Simulation summary

Formula	Space group	Functional	Result
monoclinic Fe$_4$Rh$_2$Ir$_3$	C2/m	r²SCAN	magnitude of m$_s$(Fe) with SOC 3.14 μB
tetragonal CsCeF$_6$	P4$_2$/m	r2SCAN shifted to the HSE06 gap	long-wavelength index of refraction 1.54; optical dielectric constant 2.39; n(589 nm) 1.59; Δn (long-wavelength limit) 0.127; refractive-index anisotropy at 589 nm 0.120; lowest photon energy with direct absorption coefficient α$_{dir}$ ≥ 1 μm⁻¹ 2.69 eV
hexagonal Sc$_3$Ru$_2$RhSn$_3$	P-62m	r²SCAN	unscreened Drude plasma frequency ħω_p 3.21 eV; minimum principal-axis bare plasma energy ħω_p,min 2.78 eV; ħω of the lowest plasmon 15.98 eV; solar absorptance at zero transmittance 50 %; visible light transmission (VLT) through a 10 nm film 24 %; energy width ΔE of the hyperbolic window 0.00 eV
tetragonal WRhZn	P4/nmm	r²SCAN	atomic volume 14.3 Å3/atom